First-principles data

Compound, Space group, System, Functional, Remark, Energy of formation [eV per atom], expt.
PbGeI6, P312, -, PBE+D3(BJ), -, -0.59, -
MoTaN2, P-3m1, -, LAK, doubtful: it includes the strain energy of another functional's geometry, -0.63, -
TaV3Pd2C, Fd-3m, -, DFT (PBE), -, -0.19, -
Al4P3As, Amm2, -, MACE-MPA-0 (machine-learned potential), -, -0.59, -
Bi3CuMn3Hf2, P63/mcm, -, DFT (PBE), -, 0.23, -
CaSrPI, P4/mmm, -, DFT (PBEsol), -, -1.25, -
rock-salt SnSe, Fm-3m, -, rev-vdW-DF2, -, -0.48, SnSe (Pnma): formation enthalpy = -21.5 kcal/mol (298 K)
Ta3Hf2N5, R-3m, -, RPBE, doubtful: it includes the strain energy of another functional's geometry, -1.18, -
NiRuSi2, P21, -, PET-OMat-S (machine-learned potential), -, -0.59, -
antiperovskite GaFe3C, -, -, DFT-LDA, doubtful: it includes the strain energy of another functional's geometry, -0.18, -
BiPtLu, P-43m, -, optB86b-vdW, doubtful: it includes the strain energy of another functional's geometry, -0.77, -
InSi2TaO8, I-4m2, -, DFT (PBE), -, -2.42, -
NbAu3Se4, P-43m, -, DFT (PBEsol), -, -0.17, -
TaNbC2, P-6m2, -, DFT (PBEsol), -, -0.45, -
SnSi5, P3m1, -, r2SCAN meta-GGA, doubtful: it includes the strain energy of another functional's geometry, 0.11, -
ScAuF4, Cmmm, -, r2SCAN meta-GGA, doubtful: it includes the strain energy of another functional's geometry, -2.83, -
GeTiCSn, Pmm2, -, DFT (PBE), -, 0.41, -
PbGe2SnTe5, P3m1, "P3m1 ordering, 30% unlike pairs", rev-vdW-DF2, -, -0.15, -
MoCoSi, F-43m, -, r2SCAN meta-GGA, doubtful: it includes the strain energy of another functional's geometry, -0.16, -
In2AlGaAs4, P3m1, -, PBE+D3(BJ), doubtful: it includes the strain energy of another functional's geometry, -0.23, -
NbLiO3, C2/m, -, DFT (PBEsol), doubtful: it includes the strain energy of another functional's geometry, -2.60, "NbLiO3 (hexagonal, R3c): formation enthalpy = -1365.2 kJ/mol, or -2.8299 eV/atom (298 K)"
NbTaLiNaO6, R3, -, DFT (PBE), doubtful: it includes the strain energy of another functional's geometry, -2.62, -
AuNi3, Pm-3m, -, DFT-LDA, -, 0.11, -
ZrSi5Ge6, C2, -, SevenNet-l3i5 (machine-learned potential), -, 0.13, -